First-principles data

- Ir7Hg (space group Fm-3m): DFT-LDA reflectance at 589 nm 76.20 %, refractive index at 589 nm 2.324, extinction coefficient at 589 nm 5.292, refractive index at 193 nm 1.255, extinction coefficient at 193 nm 1.666
- Sr2CaCoS6 (space group P21/c), spins alternating (001) planes: DFT (r2SCAN) volume 22 Å³ per atom
- ZrTiZnGa (space group I-4m2), under biaxial strain of -3.6% in the (001) plane: PET-OMat-S (machine-learned potential) energy relative to the unstrained cell 16.18 meV/atom, mean in-plane stress, positive in tension -4.303 GPa
- NaNbO3 (sodium metaniobate) (space group P4mm), strained +5.4% in shear between [001] and [110]: DFT (PBEsol) electron effective mass 0.49 electron masses
- Hg6S4SeTe (space group Cm): PET-OMat-S (machine-learned potential) bulk modulus 43 GPa
- Ag2CdSiS2Se2 (space group C2): DFT (PBEsol) electron effective mass 0.12 electron masses
- RhAgCu2 (space group Pmm2): DFT (PBEsol) volume 13 Å³ per atom
- Ni9AuSb2 (space group P4/mmm): DFT (r2SCAN) density of states within about 0.4 eV of the Fermi level 0.857 states/eV per atom, spin polarisation near the Fermi level -29.95 %, largest spin moment on one atom 0.641 μB
- RuCo6 (space group C2/m), under biaxial strain of +0.5% in the (100) plane: DFT (PBEsol) volume 11 Å³ per atom
- TaNbSe (space group I4mm): r2SCAN+D3(BJ) volume 19 Å³ per atom
- Fe2Ag3Ge (space group P63/mmc): rev-vdW-DF2 calculated band gap 0.0 eV
- CrMn3Ni2 (space group Amm2), external pressure of 12 GPa: DFT (r2SCAN) calculated band gap 0.0 eV
- Cs4HClBr2 (space group P2/m): DFT (r2SCAN) (remark: doubtful) electron effective mass 0.81 electron masses
- C10H5Cl2NO2 (space group P-1), at 3 GPa: rVV10 (remark: doubtful) electron effective mass 4.50 electron masses
- CdGeCl6 (space group R-3): DFT (r2SCAN) electron effective mass 0.52 electron masses
- Ga2Al3P5 (space group R3m), uniaxial strain ∥ [11-20]: +2.4%: PET-MAD-S 1.6 (machine-learned potential) energy relative to the unstrained cell 4.469 meV/atom, uniaxial stress, positive in tension 2.895 GPa
- FeB4 (space group Pnnm), -3% biaxial strain in the (001) plane: PET-OMat-S (machine-learned potential) energy relative to the unstrained cell 27.46 meV/atom, mean in-plane stress, positive in tension -22.10 GPa
- Sc3As2Se (space group C2/m), ordered, space group C2/m: hybrid DFT (HSE06) (remark: doubtful: it includes the strain energy of another functional's geometry) formation energy -1.7 eV per atom
- Fe2Co3Ge (space group P-3m1): DFT (r2SCAN) magnetic moment 1.8 μB per atom
- ReFe4Co4Ni (space group P4mm): DFT (r2SCAN) magnetic moment 1.9 μB per atom
- Cd2SeTe (space group P3m1), under biaxial strain of +1% in the (11-20) plane: bond-order (force field) volume 31 Å³ per atom
- Ba5In (space group P4/mmm): DFT-LDA calculated band gap 0.0 eV
- ReMoVSe5Te (space group Cm), strained +1.8% in shear between [010] and [100]: PET-OMat-S+D3(BJ) (machine-learned potential) energy relative to the unstrained cell 0.577 meV/atom, shear stress 0.517 GPa
- Li2CdGeSe3Te (space group Cm): DFT (r2SCAN) (remark: doubtful) hole mass (harmonic mean over directions) 0.871 m_e
- Hg3Zn2STe4 (space group R3m): Stillinger-Weber (force field) (remark: without LO-TO splitting) highest zone-center phonon 374 cm⁻¹
- C5H4Br2OS2 (space group C2/c), at 4 GPa: HSE06+D3(BJ) calculated smallest direct gap 3.152 eV, hole mass (harmonic mean over directions) 0.743 m_e
- MgTaAg6 (space group P4/mmm), constrained to the MgTaPd6 lattice: SevenNet-0 (machine-learned potential) bulk modulus 195 GPa
- HfTaNbWC4 (space group Cm), uniaxial strain ∥ [001]: -1%: hybrid DFT (HSE06) density of states within about 0.2 eV of the Fermi level 0.241 states/eV per atom, energy relative to the unstrained cell 1.898 meV/atom, uniaxial stress, positive in tension -5.492 GPa
- SnSb4Se7 (space group P-3m1): r2SCAN+rVV10 shear modulus (Hill average) 23.45 GPa, Young's modulus (Hill average) 58.40 GPa, elastic constant C11 91.24 GPa, elastic constant C12 26.84 GPa, elastic constant C13 22.51 GPa
- Ga3NP2 (space group P3m1): B3LYP (remark: doubtful: the run may have ended in a false, metastable or unconverged electronic or spin state) calculated band gap 0.0 eV
- In3Au2P5 (space group P4/mmm): hybrid DFT (HSE06) density of states within about 0.2 eV of the Fermi level 0.325 states/eV per atom
- Zr3Ni4Ge4 (space group Immm): SevenNet-l3i5 (machine-learned potential) bulk modulus 157 GPa